First-principles data

Al1 Rh4 Sc3 [P4/mmm, no. 123]
functional: DFT-r2SCAN
calculated density: 7.61 g/cm^3
E_compound − E_competing phases: 23 meV atom⁻¹
cohesive energy: 5.77 eV/atom
DOS(EF): 0.26 per eV per atom

Ba2 O6 Ru1 Tl1 [Fm-3m, no. 225]
functional: DFT-r2SCAN
calculated density: 7.74 g/cm^3
cohesive energy: 4.84 eV/atom

tricalcium divanadate [C2/m, no. 12]
functional: DFT-r2SCAN
calculated density: 3.46 g/cm^3
E_compound − E_competing phases: 0 meV atom⁻¹
cohesive energy: 6.02 eV/atom
experiment: Ca3V2O8 (II, trigonal, R3c): density 3.172 g/cm³

Na1 O6 Sb1 Sr1 Zr1 [F-43m, no. 216]
functional: DFT-r2SCAN
calculated density: 5.31 g/cm^3
E_compound − E_competing phases: 7 meV atom⁻¹
cohesive energy: 5.50 eV/atom

zirconium(IV) oxide [P-43m, no. 215]
functional: DFT-r2SCAN
calculated density: 6.12 g/cm^3
cohesive energy: 7.50 eV/atom
experiment: ZrO2 (phase not stated): density 6 g/cm³ (ceramic), cohesive energy 7.573 eV per atom (heats of formation)

Ag2 In1 [C2/c, no. 15]
functional: DFT-r2SCAN
calculated density: 9.68 g/cm^3
E_compound − E_competing phases: 10 meV atom⁻¹
cohesive energy: 2.75 eV/atom
DOS(EF): 0.29 per eV per atom

Ga4 La1 Rh1 [Pmma, no. 51]
functional: DFT-r2SCAN
calculated density: 7.63 g/cm^3
cohesive energy: 4.13 eV/atom
DOS(EF): 0.26 per eV per atom

Ge3 Mg2 O8 [C2/m, no. 12]
functional: DFT-r2SCAN
calculated density: 4.88 g/cm^3
E_compound − E_competing phases: 37 meV atom⁻¹
cohesive energy: 5.10 eV/atom

Fe3 Ge1 Ta2 [R-3m, no. 166]
functional: DFT-r2SCAN
calculated density: 12.18 g/cm^3
E_compound − E_competing phases: 10 meV atom⁻¹
cohesive energy: 5.86 eV/atom
DOS(EF): 0.84 per eV per atom

Cd1 Mg4 Se5 [R3m, no. 160]
functional: r2SCAN+rVV10
calculated density: 3.79 g/cm^3
E_compound − E_competing phases: 21 meV atom⁻¹
cohesive energy: 3.51 eV/atom

Ag2Ga2Te3S [C2]
functional: r2SCAN+rVV10
calculated density: 5.79 g/cm^3
E_compound − E_competing phases: 20 meV atom⁻¹
cohesive energy: 3.24 eV/atom

NaLaSe2 [R-3m]
functional: DFT-r2SCAN
calculated density: 4.66 g/cm^3
E_compound − E_competing phases: -61 meV atom⁻¹
cohesive energy: 4.55 eV/atom

Cu3Mg(OH)6Cl2 [R-3m]
functional: r2SCAN+U
calculated density: 3.42 g/cm^3
E_compound − E_competing phases: -18 meV atom⁻¹

tin(IV) oxide [P-3m1, no. 164]
functional: r2SCAN+rVV10
calculated density: 6.34 g/cm^3
E_compound − E_competing phases: 240 meV atom⁻¹
cohesive energy: 4.77 eV/atom
experiment: SnO2 (P42/mnm): cohesive energy 1381.1 kJ/mol (standard enthalpy of atomisation at 298 K); SnO2 (cassiterite, P42/mnm): density 6.993 g/cm³

Mg1 Te4 Zn3 [P-43m, no. 215]
functional: DFT-r2SCAN
calculated density: 5.08 g/cm^3
E_compound − E_competing phases: 16 meV atom⁻¹
cohesive energy: 2.58 eV/atom

Ba1 Cu1 Si1 Sr1 [R3m, no. 160]
functional: r2SCAN+rVV10
calculated density: 3.95 g/cm^3
E_compound − E_competing phases: 45 meV atom⁻¹
cohesive energy: 3.61 eV/atom
DOS(EF): 0.68 per eV per atom

KMgH3 [Pm-3m]
functional: DFT-r2SCAN
calculated density: 1.73 g/cm^3
E_compound − E_competing phases: -17 meV atom⁻¹
cohesive energy: 2.27 eV/atom

Cd3 Se4 Zn1 [P-43m, no. 215]
functional: r2SCAN+rVV10
calculated density: 5.57 g/cm^3
E_compound − E_competing phases: 9 meV atom⁻¹
cohesive energy: 2.80 eV/atom

C1 Mo2 Pr1 Si2 [P4/mmm, no. 123]
functional: r2SCAN+rVV10
calculated density: 6.90 g/cm^3
E_compound − E_competing phases: -7 meV atom⁻¹
DOS(EF): 0.45 per eV per atom

Ca1 O5 Ti2 [Pbam, no. 55]
functional: r2SCAN+rVV10
calculated density: 3.83 g/cm^3
E_compound − E_competing phases: 2 meV atom⁻¹
cohesive energy: 6.75 eV/atom

wurtzite TlAs
functional: DFT-r2SCAN
calculated density: 7.53 g/cm^3
E_compound − E_competing phases: 105 meV atom⁻¹
cohesive energy: 2.41 eV/atom
DOS(EF): 0.02 per eV per atom

Cu1 O4 P1 [C2/c, no. 15]
functional: r2SCAN+rVV10
calculated density: 3.67 g/cm^3
E_compound − E_competing phases: 84 meV atom⁻¹
cohesive energy: 4.77 eV/atom

Cl2 H1 Pm1 [R3m, no. 160]
functional: optB86b-vdW
calculated density: 4.31 g/cm^3
E_compound − E_competing phases: -23 meV atom⁻¹

Er3 Rh1 Zn2 [P-3m1, no. 164]
functional: DFT-r2SCAN
calculated density: 9.89 g/cm^3
E_compound − E_competing phases: 6 meV atom⁻¹
DOS(EF): 0.50 per eV per atom